Calculations on Zn-O bond cleavage in Zn(OH)(H$_{2}$O)$_{2}$-OSn(OH)$_{3}$ (a cluster model for In, Ga, Zn or Sn oxides such as IGZO or ITO) by OH⁻ in aqueous solution (3 additional explicit water molecules, 1 M etchant, hydrolysis) with ωB97M-V/SMD//B3LYP-D4 (remark: this method missed its lab check; includes the metal's uptake of water; the metal may hold too few waters; forms with a further bridge, which can be much lower, were left out) yield an electronic energy of the transition state relative to the separated reactants (Zn-O forms and Zn-O breaks) of -163.0 kJ/mol and an electronic energy change from the isolated reactants to the product complex of -186.4 kJ/mol.